Calculated properties

According to r2SCAN ΔSCF on r2SCAN+rVV10 geometries, a surface Ru atom (bonded to 9 Ru, and to Al of the adsorbate; level with the adsorbate-free surface's top heavy atom; one of 3 alike) beside reacted AlMe3 (split into CH3Al (on Ru) and 2 × CH3 (on Ru)) on bare Ru(0001) (coverage 0.99 per nm²) (remark: its lab check passed, but had no case like this; other products may be lower) has a Ru 3d5/2 BE (vs. E$_{F}$, one-point calibration to experiment) of 279.60 eV, a Ru 3d5/2 binding energy shift relative to the substrate peak of -0.39 eV, a ΔBE_initial(Ru 3d5/2) vs. substrate peak of -0.36 eV and a final-state (screening) contribution to the Ru 3d5/2 binding energy shift from the substrate line of -0.03 eV.